Simulation summary

Q: What does HSE give for WMo2Te6 [P3m1]?
A: The electronic permittivity is 13.6, the refractive index is 3.68, the birefringence is 1.555, the reflectance below the gap is 0.328 and the electronic polarisability is 46.1 Å³ per formula unit.

Task: estimate the r2SCAN+rVV10 result for BaCa2As2 [P-3m1] (at 300 K).
Answer: cubic forces at classical thermal displacements percent of harmonic 19, four phonon percent of heat carrying phonons scattering 8 and tunnelling percent of conductivity 2

Q: What does r²SCAN give for Rb2ScSi4O10F [I4/m] (at 600 kelvin)?
A: The cubic forces at classical thermal displacements percent of harmonic is 19, the four phonon percent of heat carrying phonons scattering is 30 and the tunnelling percent of conductivity is 66.

Task: estimate the r²SCAN result for La2Ti2O7 [P21] (at 300 kelvin).
Answer: median speed (heat carriers along the best direction) 1.9 km/s and median lifetime (heat carriers along the best direction) 1.7 ps

Task: estimate the r2SCAN+U result for AgCrF6 [P-1] (at 300 K).
Answer: frequency below which heat is carried in 100 nm grains (50%) 53 cm-1 and frequency below which heat is carried in 100 nm grains (90%) 230 cm-1

Task: estimate the r2SCAN + SOC result for electrons in Ag2SiP2 [I-42d] (remark: The undoped crystal's own electrons and holes change the coefficient by 10 μV/K or more up to 10¹⁸ per cm³ at 600 K and up to 10¹⁹ at 900 K, and the second set's often at heavier doping and lower temperature too. Those values hang on the gap, and on giving electrons and holes the same relaxation time. r2SCAN usually makes a gap too narrow. HSE06 gives these bands a gap of 0.62 eV).
Answer: Seebeck coefficient at 900 K (doping 1e+18 per cm³) -138 μV/K, Seebeck coefficient at 900 K (doping 1e+19 per cm³) -247 μV/K and Seebeck coefficient at 900 K (doping 1e+20 per cm³) -106 μV/K

Task: estimate the r2SCAN+rVV10 result for InAlSe2 [I4/mcm] (at 600 K).
Answer: median speed (heat carriers along the worst direction) 1.2 km/s and median lifetime (heat carriers along the worst direction) 3.8 ps

Q: What does r²SCAN give for ilmenite-type ZnGeO3 [R-3]?
A: The band gap at 300 K in r2SCAN is 2.55 eV.